{"compound": "reaction RuCp(CO)* → Ru(CO)* + (Cp)* on Ru(10-15)", "method": "harmonic transition-state theory on rev-vdW-DF2", "remark": "this method missed its lab check on barriers; an adsorbate's ring lies on the surface, and has nearly left its metal", "log10 of the forward rate constant in s⁻¹ (200 °C)": 6.1, "log10 of the forward rate constant in s⁻¹ (300 °C)": 7.4, "log10 of the forward rate constant in s⁻¹ (400 °C)": 8.3}
{"compound": "H-H bond scission in adsorbed H₂ to give 2 H* on Mo(321) precovered by 6.3 I nm⁻²", "system": "1.11 nm² cell", "method": "harmonic transition-state theory on r²SCAN+rVV10//rev-vdW-DF2", "remark": "the same calculation in rev-vdW-DF2 missed its lab check on clean surfaces' barriers; an adsorbed state may be short-lived; getting through the layer probably has a higher barrier; the saddle is mainly another motion than the bond's breaking", "log10 of the forward rate constant in s⁻¹ (200 °C)": 10.3, "log10 of the forward rate constant in s⁻¹ (300 °C)": 10.1, "log10 of the forward rate constant in s⁻¹ (400 °C)": 9.9}
{"compound": "the reaction Al(N(CH3)2)3I* → Al(N(CH3)2)2I* + N(CH3)2* on Al/Cu-terminated θ-CuAl2(101)", "method": "harmonic transition-state theory on rev-vdW-DF2", "remark": "this method missed its lab check on barriers", "log10 of the forward rate constant in s⁻¹ (200 °C)": 11.6, "log10 of the forward rate constant in s⁻¹ (300 °C)": 11.8, "log10 of the forward rate constant in s⁻¹ (400 °C)": 12.0, "log10 of the backward rate constant in s⁻¹ (300 °C, per site at unit coverages)": 5.6}
{"compound": "CH₃C(O)₂CHC(CH)O(a) → CH₃C(O)₂CHC(C)O(a) + H(a) on the Ir(100) facet", "method": "harmonic transition-state theory on optB88-vdW//rev-vdW-DF2", "remark": "the same calculation in rev-vdW-DF2 missed its lab check on barriers", "log10 of the forward rate constant in s⁻¹ (200 °C)": 4.4, "log10 of the forward rate constant in s⁻¹ (300 °C)": 6.0, "log10 of the forward rate constant in s⁻¹ (400 °C)": 7.1, "log10 of the backward rate constant in s⁻¹ (300 °C, per site at unit coverages)": 4.7}
{"compound": "the reaction Co(acac)2* → Co(CH3C(O)CHC(CH2)O)(acac)* + H* on Si-terminated CoSi2(111) precovered with 2.7 acac per nm²", "system": "1.49 nm² cell, acac: acetylacetonate", "method": "harmonic transition-state theory on optB88-vdW//rev-vdW-DF2", "remark": "the same calculation in rev-vdW-DF2 missed its lab check on clean surfaces' barriers; an adsorbed state may be short-lived; the barrier may be far too high, as the path may not begin at the reactant's lowest pose; the surface itself rearranges; the layer rearranges into a higher form than its reference, and a lower one may exist; the search may have missed a lower arrangement of the layer; may be too fast, as any rise to the separated fragments isn't counted", "log10 of the forward rate constant in s⁻¹ (200 °C)": -6.2, "log10 of the forward rate constant in s⁻¹ (300 °C)": -2.9, "log10 of the forward rate constant in s⁻¹ (400 °C)": -0.6}
{"compound": "elementary step cyclo[C(CH₂O)CHCHCHCH]* → cyclo[C(CHO)CHCHCHCH]* + H* on the Rh(100) surface", "method": "harmonic transition-state theory on rev-vdW-DF2", "remark": "this method missed its lab check on barriers", "log10 of the forward rate constant in s⁻¹ (200 °C)": 7.1, "log10 of the forward rate constant in s⁻¹ (300 °C)": 8.3, "log10 of the forward rate constant in s⁻¹ (400 °C)": 9.1, "log10 of the backward rate constant in s⁻¹ (300 °C, per site at unit coverages)": 4.5}
{"compound": "the reaction SiBr3N(CH3)2* → N(CH3)2* + SiBr3* on Si-terminated Mo5Si3(110)", "method": "harmonic transition-state theory on r²SCAN+rVV10//rev-vdW-DF2", "remark": "the same calculation in rev-vdW-DF2 missed its lab check on barriers; only an estimate, as no saddle converged; further bonds break past the saddle", "log10 of the forward rate constant in s⁻¹ (200 °C)": 11.8, "log10 of the forward rate constant in s⁻¹ (300 °C)": 11.9, "log10 of the forward rate constant in s⁻¹ (400 °C)": 11.9, "log10 of the backward rate constant in s⁻¹ (300 °C, per site at unit coverages)": 1.6, "log10 of the reaction probability per collision from the gas (300 °C)": -0.6}
{"compound": "reaction Ni(Me-amd)* → Ni* + Me-amd* on Si-terminated NiSi2(111) precovered with 15.6 Ni per nm²", "system": "1.15 nm² cell, Me-amd: N,N'-dimethylacetamidinate", "method": "harmonic transition-state theory on optB88-vdW//rev-vdW-DF2", "remark": "the same calculation in rev-vdW-DF2 missed its lab check on clean surfaces' barriers; the saddle has no imaginary mode on a rigid slab", "log10 of the forward rate constant in s⁻¹ (200 °C)": 7.4, "log10 of the forward rate constant in s⁻¹ (300 °C)": 8.2, "log10 of the forward rate constant in s⁻¹ (400 °C)": 8.9, "log10 of the backward rate constant in s⁻¹ (300 °C, per site at unit coverages)": 9.7}
{"compound": "reaction AlH3(N(CH3)3)* → AlH2(N(CH3)3)* + H* on Al/Sc-terminated Al3Sc(111) precovered with 3.0 (Cp) per nm²", "system": "2.03 nm² cell", "method": "harmonic transition-state theory on RPBE//rev-vdW-DF2", "remark": "the surface itself rearranges; may include a further rebuilding of the surface; no saddle, as the path falls straight to the products; may be too fast, as any rise to the separated fragments isn't counted", "log10 of the forward rate constant in s⁻¹ (200 °C)": 12.5, "log10 of the forward rate constant in s⁻¹ (300 °C)": 12.4, "log10 of the forward rate constant in s⁻¹ (400 °C)": 12.3, "log10 of the reaction probability per collision from the gas (300 °C, if the layer doesn't block it)": -5.2}
{"compound": "reaction Ru(acac)2(CO)2* → Ru(acac)(CO)2* + acac* on Al-terminated RuAl(100) precovered with 2.5 CH3 per nm²", "system": "1.61 nm² cell, acac: acetylacetonate", "method": "harmonic transition-state theory on rev-vdW-DF2", "remark": "this method missed its lab check on clean surfaces' barriers; may be too fast, as any rise to the separated fragments isn't counted", "log10 of the forward rate constant in s⁻¹ (200 °C)": 4.1, "log10 of the forward rate constant in s⁻¹ (300 °C)": 5.8, "log10 of the forward rate constant in s⁻¹ (400 °C)": 7.0}
{"compound": "the reaction Ni(iPr-dad)2* → Ni(CH3CH(CH3)NCHCHNC(CH3)CH3)(iPr-dad)* + H* on Al-terminated Ni2Al3(10-11)", "system": "iPr-dad: 1,4-diisopropyl-1,4-diazabutadiene", "method": "harmonic transition-state theory on optB88-vdW//rev-vdW-DF2", "remark": "the same calculation in rev-vdW-DF2 missed its lab check on barriers; a reactant or product has no intact minimum", "log10 of the forward rate constant in s⁻¹ (200 °C)": 2.2, "log10 of the forward rate constant in s⁻¹ (300 °C)": 3.9, "log10 of the forward rate constant in s⁻¹ (400 °C)": 5.1, "log10 of the reaction probability per collision from the gas (300 °C)": 0.0}
{"compound": "reaction Al(hfac)Cl2* → Al(hfac)Cl* + Cl* on Al/Cu-terminated η2-CuAl(001) (axes b < c < a)", "system": "hfac: hexafluoroacetylacetonate", "method": "harmonic transition-state theory on rev-vdW-DF2", "remark": "this method missed its lab check on barriers", "log10 of the forward rate constant in s⁻¹ (200 °C)": 11.9, "log10 of the forward rate constant in s⁻¹ (300 °C)": 12.0, "log10 of the forward rate constant in s⁻¹ (400 °C)": 12.1, "log10 of the backward rate constant in s⁻¹ (300 °C, per site at unit coverages)": 9.1, "log10 of the reaction probability per collision from the gas (300 °C)": 0.0}
{"compound": "reaction Zr(MeCp)* → Zr* + (MeCp)* on Al-terminated D023-ZrAl3(110)", "method": "harmonic transition-state theory on optB88-vdW//rev-vdW-DF2", "remark": "the same calculation in rev-vdW-DF2 missed its lab check on barriers", "log10 of the forward rate constant in s⁻¹ (200 °C)": -11.7, "log10 of the forward rate constant in s⁻¹ (300 °C)": -7.6, "log10 of the forward rate constant in s⁻¹ (400 °C)": -4.6, "log10 of the backward rate constant in s⁻¹ (300 °C, per site at unit coverages)": 8.9}
{"compound": "surface reaction Si₃H₈(a) → SiH₃SiH₂(a) + SiH₃(a) on Si-terminated Mo₃Si(110) with Cl preadsorbed at 8.9 atoms nm⁻²", "system": "1.35 nm² cell", "method": "harmonic transition-state theory on r²SCAN+rVV10//rev-vdW-DF2", "remark": "the same calculation in rev-vdW-DF2 missed its lab check on clean surfaces' barriers; the layer rearranges into a higher form than its reference, and a lower one may exist; DFT didn't follow the whole path", "log10 of the forward rate constant in s⁻¹ (200 °C)": -15.9, "log10 of the forward rate constant in s⁻¹ (300 °C)": -11.5, "log10 of the forward rate constant in s⁻¹ (400 °C)": -8.3, "log10 of the backward rate constant in s⁻¹ (300 °C, per site at unit coverages)": 4.4, "log10 of the reaction probability per collision from the gas (300 °C, if the layer doesn't block it)": -24.2}
{"compound": "the reaction SiHI2* → SiI2* + H* on Mo/Si-terminated tetragonal MoSi2(110)", "method": "harmonic transition-state theory on RPBE//rev-vdW-DF2", "log10 of the forward rate constant in s⁻¹ (200 °C)": 4.9, "log10 of the forward rate constant in s⁻¹ (300 °C)": 6.4, "log10 of the forward rate constant in s⁻¹ (400 °C)": 7.4, "log10 of the backward rate constant in s⁻¹ (300 °C, per site at unit coverages)": 8.2}
{"compound": "Al(CH₃)₃* → Al(CH₃)₂* + CH₃* step on a mixed Al/Rh-terminated RhAl(110) slab carrying 11.9 co-adsorbed F per nm²", "system": "1.01 nm² cell", "method": "harmonic transition-state theory on RPBE//rev-vdW-DF2", "remark": "the surface itself rearranges; the layer rearranges into a lower form than its reference; an adsorbed state may be short-lived; it may split as it lands; the layer has a lower arrangement that the search missed; the saddle has no imaginary mode on a rigid slab; counts from the reactant's rearranged layer; may include a further rebuilding of the surface; may be too fast, as any rise to the separated fragments isn't counted", "log10 of the forward rate constant in s⁻¹ (200 °C)": 12.4, "log10 of the forward rate constant in s⁻¹ (300 °C)": 12.4, "log10 of the forward rate constant in s⁻¹ (400 °C)": 12.4}
{"compound": "reaction cyclo[C(CH3)(NCH3)N(CH3)SiH]* → SiHN(C(CH3)(NCH3))(CH3)* on Ni/Si-terminated NiSi(010) (axes b < a < c)", "method": "harmonic transition-state theory on r²SCAN+rVV10//rev-vdW-DF2", "remark": "the same calculation in rev-vdW-DF2 missed its lab check on barriers", "log10 of the forward rate constant in s⁻¹ (200 °C)": 11.1, "log10 of the forward rate constant in s⁻¹ (300 °C)": 11.4, "log10 of the forward rate constant in s⁻¹ (400 °C)": 11.6, "log10 of the backward rate constant in s⁻¹ (300 °C)": 5.9}
{"compound": "reaction Ni(iPr-dad)2* → Ni(CH3CH(CH3)NCHCHNC(CH3)CH3)(iPr-dad)* + H* on Al/Ni-terminated NiAl(110) precovered with 21.9 Ni per nm²", "system": "1.64 nm² cell, iPr-dad: 1,4-diisopropyl-1,4-diazabutadiene", "method": "harmonic transition-state theory on optB88-vdW//rev-vdW-DF2", "remark": "the same calculation in rev-vdW-DF2 missed its lab check on clean surfaces' barriers; may be too fast, as any rise to the separated fragments isn't counted", "log10 of the forward rate constant in s⁻¹ (200 °C)": 6.8, "log10 of the forward rate constant in s⁻¹ (300 °C)": 8.0, "log10 of the forward rate constant in s⁻¹ (400 °C)": 8.8, "log10 of the reaction probability per collision from the gas (300 °C)": 0.0}
{"compound": "the reaction Hf(HCl)NCl3* → HfNCl3* + HCl* on Hf/N-terminated HfN(100)", "method": "harmonic transition-state theory on RPBE//rev-vdW-DF2", "remark": "freeing the products takes more than this barrier; only an estimate, as no saddle converged; a reactant or product has no intact minimum", "log10 of the forward rate constant in s⁻¹ (200 °C)": 11.1, "log10 of the forward rate constant in s⁻¹ (300 °C)": 11.3, "log10 of the forward rate constant in s⁻¹ (400 °C)": 11.5}
{"compound": "the reaction Al(CH3)2Cl* → Al(CH3)2* + Cl* on Al/Ir-terminated IrAl(110) precovered with 7.8 Cl per nm²", "system": "1.02 nm² cell", "method": "harmonic transition-state theory on optB88-vdW//rev-vdW-DF2", "remark": "the same calculation in rev-vdW-DF2 missed its lab check on clean surfaces' barriers; the surface itself rearranges; the layer rearranges into a higher form than its reference, and a lower one may exist; an adsorbed state may be short-lived; it may split as it lands; no saddle was found on the path; may be too fast, as any rise to the separated fragments isn't counted; the reactant is unbound in this method, so this means little", "log10 of the forward rate constant in s⁻¹ (200 °C)": 2.4, "log10 of the forward rate constant in s⁻¹ (300 °C)": 4.5, "log10 of the forward rate constant in s⁻¹ (400 °C)": 6.0}